Ga4NP3 (Amm2) by DFT-LDA → heat of formation -0.3 eV/atom
Ba2C3 (Pnnm) by vdW-DF3-opt1 → heat of formation -0.1 eV/atom
MgZn$_{2}$Se$_{3}$ (P31m) by AM05 → heat of formation -0.8 eV/atom
Ca$_{4}$SnN$_{4}$ (P-1) by DFT (PBEsol) → heat of formation -0.8 eV/atom
TaPt$_{2}$ (I4/mmm) by PET-OMat-S (machine-learned potential) → heat of formation -0.8 eV/atom
La$_{6}$Sb$_{2}$AsTe$_{3}$ (C2/m) by N12 → heat of formation -1.4 eV/atom
LuAu$_{4}$Sn (P6/mmm) by PET-OMat-S (machine-learned potential) → heat of formation -0.5 eV/atom
RbKSe (P4/nmm) by r2SCAN meta-GGA → heat of formation -1.3 eV/atom
Fe$_{2}$Cu$_{3}$ (I4/mmm) by MACE-MPA-0 (machine-learned potential) → heat of formation 0.1 eV/atom
Rb$_{2}$CdCl$_{2}$Br$_{2}$ (I4/mmm) by DFT (PBEsol) → heat of formation -1.6 eV/atom
IrRhPt10 (I4/mmm) by r2SCAN meta-GGA → heat of formation 0.0 eV/atom
InGa$_{5}$NPAs$_{4}$ (Pmm2) by r2SCAN meta-GGA → heat of formation -0.4 eV/atom
Ti$_{2}$CoAl$_{3}$ (R-3m) by DFT-LDA (remark: doubtful: it includes the strain energy of another functional's geometry) → heat of formation -0.4 eV/atom
SnO$_{2}$ (C2/m) by SCAN (remark: doubtful: it includes the strain energy of another functional's geometry) → heat of formation -1.9 eV/atom [experiment: SnO2 (tetragonal, P42/mnm): formation enthalpy -580.7 kJ/mol (298 K)]
ZrZnIn2 (P4/mmm) by OFR2 → heat of formation -0.3 eV/atom
Ti2GaAl3 (Cmmm) by HSE06 hybrid DFT (remark: doubtful: it includes the strain energy of another functional's geometry) → heat of formation -0.5 eV/atom
RhAlBr$_{6}$ (C2) by N12 (remark: doubtful: it includes the strain energy of another functional's geometry) → heat of formation -0.7 eV/atom
Pb$_{2}$Si$_{3}$ (C2/m) by r2SCAN meta-GGA → heat of formation 0.3 eV/atom
AlSbO3 (R3m) by r2SCAN meta-GGA → heat of formation -2.3 eV/atom
Cd$_{2}$SnSeS$_{3}$ (Cm) by DFT (PBEsol) → heat of formation -0.5 eV/atom
Mg3ZnSeTe3 (Pm) by r2SCAN meta-GGA → heat of formation -1.0 eV/atom
CsRb$_{2}$AuF$_{4}$ (Imm2) by DFT-LDA → heat of formation -2.2 eV/atom
ordered Ge$_{0.4}$Si$_{0.6}$ (Cm) by HSE06 hybrid DFT → heat of formation 0.0 eV/atom
HfRuI$_{2}$Br$_{4}$ (C2/m) by rVV10 → heat of formation -1.1 eV/atom
KLaSn$_{2}$O$_{6}$ (Imm2) by HSE06 hybrid DFT → heat of formation -2.1 eV/atom
Ca$_{2}$SiO$_{4}$ (Fddd) by MACE-MPA-0 (machine-learned potential) → heat of formation -3.2 eV/atom [experiment: Ca2SiO4 (phase not stated): formation enthalpy -538 kcal/mol (298 K)]
NbRu$_{3}$ (I4/mmm) by r2SCAN+SOC → heat of formation -0.1 eV/atom
TiZrMo4 (F-43m) by HSE06 hybrid DFT → heat of formation 0.0 eV/atom
Y$_{4}$ZrNbZn$_{6}$ (C2/m) by HSE06 hybrid DFT → heat of formation -0.2 eV/atom
La6Zn4AlSn (I4/mmm) by rev-vdW-DF2 (remark: doubtful: it includes the strain energy of another functional's geometry) → heat of formation -0.4 eV/atom
BaSrPd$_{2}$Ga$_{2}$ (P-3m1) by HSE06 hybrid DFT → heat of formation -0.7 eV/atom
Cu$_{2}$CdSiSeSTe$_{2}$ (P1) by r2SCAN meta-GGA → heat of formation -0.4 eV/atom